Calculated properties

The (110) surface plane of RbNa2Bi in Fm-3m (8.5 Å thick film) was studied in r²SCAN, where its VBM depth below vacuum equals 3.15 eV.
The (10-10) surface plane of ε-diindium trisulfide (3.8 Å thick film) was studied in PBEsol, where its VBM depth below vacuum equals 6.34 eV.
Within HISS, the (010) surface plane of Sn2STe in Pmc21 (13.8 Å thick film) is found to have a VBM depth below vacuum of 5.10 eV.
Within LDA, the (001) surface plane of CaLaAgTe3 in P21/m (9.5 Å thick film) is found to have a VBM depth below vacuum of 5.23 eV.
A two-dimensional (2D) nanosheet of GeBiGaTe4 in C2/m (2L) was studied in r2SCAN+rVV10, where its VBM depth below vacuum equals 4.95 eV.
Within r2SCAN+D3(BJ)-ATM+SOC, the (001) surface plane of CuPtBiS3 in P212121 (18.7 Å thick film) is found to have a VBM depth below vacuum of 5.03 eV.
The (11-20) surface plane of NaGeP in P63mc (3.6 Å thick film) was studied in LDA, where its VBM depth below vacuum equals 3.86 eV.
The (010) surface plane of GaAl3N2P2 in Cm (8.6 Å thick film) was studied in MS-PBEl, where its VBM depth below vacuum equals 5.03 eV.
Within PBEsol, the (100) surface plane of FrLiMgTe2 in I-4m2 (6.9 Å thick film) (remark: doubtful: the cells may differ in a second way, such as a distortion that only some of them made, so their differences needn't come from the stated change) is found to have a VBM depth below vacuum of 4.33 eV.
The (100) surface plane of Li2PbGeSe4 in I-42m (6.8 Å thick film) was studied in HSE06, where its VBM depth below vacuum equals 6.58 eV.
The (100) surface plane of Pb4CdS5 in I4/m (9.2 Å thick film) was studied in HSE06, where its VBM depth below vacuum equals 4.83 eV.
The (110) surface plane of Cd2Mn3O8 in C2/m (5.0 Å thick film) was studied in PBEsol (remark: not the ground state), where its VBM depth below vacuum equals 5.16 eV.
The (100) surface of GaAlSb2 in Pmn21 (4.3 Å film) was studied in PBEsol, where its VBM depth below vacuum equals 5.24 eV.
A (111)-oriented film of ceric oxide (about 9 Å thick, with sulfur in place of the outermost oxygen) was studied in r²SCAN, where its VBM depth below vacuum equals 7.85 eV.
The (100) surface plane of K2CaBr4 in C2/m (6.1 Å thick film) was studied in GAM, where its VBM depth below vacuum equals 5.82 eV.
A two-dimensional (2D) nanosheet of silicon(IV) selenide in P-4m2 (3L) was studied in LDA+SOC, where its VBM depth below vacuum equals 4.99 eV.
The (110) surface plane of half-Heusler lithium zinc arsenide in F-43m (8.3 Å thick film) was studied in r²SCAN, where its VBM depth below vacuum equals 4.13 eV.
The (11-20) surface plane of Ga4AlN2As3 in R3m (7.3 Å thick film) was studied in r²SCAN, where its VBM depth below vacuum equals 5.28 eV.
Within HSE06, the (100) surface of Mg3ZnO4 in Imm2 (5.2 Å film) is found to have a VBM depth below vacuum of 6.07 eV.
Within HISS, a two-dimensional (2D) nanosheet of Cu2ZrS3 is found to have a VBM depth below vacuum of 6.26 eV.
Within HSEsol+SOC, the (10-11) surface plane of BaAl2Ti2O8 in P-3 (8.2 Å thick film) is found to have a VBM depth below vacuum of 7.64 eV.
The (11-20) surface plane of KCaBiI6 in P312 (7.9 Å thick film) was studied in HSE12s, where its VBM depth below vacuum equals 7.01 eV.
Within r²SCAN, the (0001) surface plane of nickel(II) stannate in R-3 (9.2 Å thick film) is found to have a VBM depth below vacuum of 5.64 eV.
The (010) surface plane of ScPb2BiO6 in P21/c (11.7 Å thick film) was studied in PBEsol, where its VBM depth below vacuum equals 5.78 eV.